[r²SCAN] Ti5GeSi2 (No. 140): D(E) averaged from about 0.4 eV below to about 0.4 eV above E_F = 0.978 states/eV per atom
[GGA-PBEsol] BaPbMo2O8 (No. 82): effective mass of electrons = 1.29 m₀
[PET-OMat-S (machine-learned potential)] Ba3NbFe2S9 (No. 164): volume per atom = 22.3 Å³/atom
[GGA-PBEsol] Mn2MoN (No. 160), +2% biaxial (11-20) strain at constant perpendicular cell length: D(E) averaged from about 0.2 eV below to about 0.2 eV above E_F = 1.067 states/eV per atom, mean Fermi velocity ⟨v_F⟩ = 2.476 10⁵ m/s, near-E_F spin polarization = -10.72 %, maximum site-projected spin moment = 1.326 μ_B, strain energy = 15.25 meV/atom, mean in-plane stress σ_∥ (positive = tensile) = 10.82 GPa